First-principles data

## O at an interstitial site in amorphous In-Ga-Zn oxide (In:Ga:Zn = 4:1:1 at. ratio), charge -1, with O bonded to In at 2.13 Å, In at 2.22 Å, In at 2.33 Å, In at 2.37 Å
r²SCAN results
remark: a learned potential made the glass
Bader effective charge of that O: -1.10 e